formula  symmetry  system  method  remark  result
hexagonal BaK3Si8  #191  -  DFT (r2SCAN)  -  density ρ 2.66 g/cm^3; energy relative to competing phases 119 meV per atom; E_coh 3.56 eV/atom; total DOS at the Fermi energy 0.44 per eV per atom
trigonal AlBe2CuO4  #164  -  DFT (r2SCAN)  -  V/N 8 Å³/atom
cinnabar-type HgSe  P3121  -  DFT (r2SCAN)  -  net spin moment 0.0 μB per atom
trigonal AsCdCl2GeInSe  #164  -  DFT (r2SCAN)  -  energy relative to competing phases 34 meV per atom
Au3Sn2Si3P6  I-43m  (110) surface  DFT (r2SCAN)  may be polar  surface energy 0.7 J/m2
tetragonal Cd2Hg2Te5Zn  #119  -  r2SCAN+rVV10  -  aa component of the lattice thermal conductivity tensor at 300 K (BTE with r2SCAN force constants) 0.86 W/(m K); r2SCAN lattice thermal conductivity κ_L in the b direction at 300 K from the phonon Boltzmann equation 0.86 W/(m K); κ_L,c(300 K) from DFT (r2SCAN) + phonon BTE 0.52 W/(m K); phonon mean-free-path at a normalised accumulated thermal conductivity of 0.5 at 300 K (Peierls–Boltzmann equation, r²SCAN) 7.6 nm; isotopically pure average lattice thermal conductivity at 300 K (r2SCAN, BTE) 0.76 W/(m K); τ_4ph⁻¹/τ_tot⁻¹ for heat-carrying modes (r2SCAN-BTE, T = 300 K) 37.9 %
hexagonal P5Sc4Zr  #194  -  DFT (r2SCAN)  -  incompressibility 109 GPa
hexagonal N2Sc3Zn  #194  -  DFT (r2SCAN)  -  minimum plasma frequency over polarization directions 1.57 eV; ratio of the two largest principal plasma energies (smaller/larger) 1; solar-weighted absorptance of a planar surface 50 %; light transmittance τ_v of a layer of thickness 10 nm under daylight illumination 55 %; LSPR quality factor −ε′/ε″ (λ = 633 nm) 0.27; optical reflectance for 633 nm light 49 %